Computed values

With DFT (PBEsol), we obtain for Mg4Zn3O7 (I4/mmm) a polycrystalline shear modulus in the Voigt-Reuss-Hill approximation of 98.11 GPa, an isotropic Young's modulus in the Voigt–Reuss–Hill (VRH) scheme of 247.3 GPa, a single-crystal elastic constant C11 of 315.5 GPa, a single-crystal elastic constant C12 of 79.64 GPa and a single-crystal elastic constant C13 of 120.7 GPa.
With WC, we obtain for Mg3Cu2Sn (P4/mmm) an electronic density of states near the Fermi level (within about 0.2 eV) of 0.321 states/eV per atom.